Q: What does one-shot HSE06 on r²SCAN+rVV10 orbitals and geometries give for a substrate-free ultrathin HfO2 film (polar orthorhombic Pmn21 parent phase, (110) orientation, 5 cation layers) (indexed in a 3.4 × 5.1 × 3.8 Å basis, double-sided HF adsorption, 1 per side per 47 Å² cell) (remark: not checked against measurements; sensitive to the arrangement of H; the k-mesh can miss a band edge)?
A: The ionisation energy (mean of both faces) is 8.29 eV, the electron affinity (mean of both faces) is 2.68 eV and the theoretical band gap (counting any surface states) is 5.61 eV.

Task: estimate the one-shot HSE06 on r²SCAN+rVV10 orbitals and geometries result for an m-ZrO2 (100) slab in vacuum (P21/c, 6 cation layers) (2×1 surface cell, no adsorbates) (remark: this method missed its lab check; the k-mesh can miss a band edge).
Answer: ionisation energy (from the bulk band edge, mean of both faces) 8.52 eV

Q: What does HSE06 on r²SCAN+rVV10 geometries give for a freestanding Hf0.5Zr0.5O2 membrane with (011) faces and 5 cation layers, derived from the centrosymmetric Pbcn polymorph (bare slab with cations ordered in alternating Hf and Zr planes, Miller indices for a 4.9 × 5.7 × 5.2 Å cell) (remark: not checked against measurements; it may have no barrier to the lower form; only metastable; the k-mesh can miss a band edge)?
A: The ionisation energy (face with the higher vacuum level) is 7.45 eV, the ionisation energy (face with the lower vacuum level) is 7.15 eV, the electron affinity (face with the higher vacuum level) is 2.00 eV, the electron affinity (face with the lower vacuum level) is 1.70 eV and the theoretical band gap (counting any surface states) is 5.45 eV.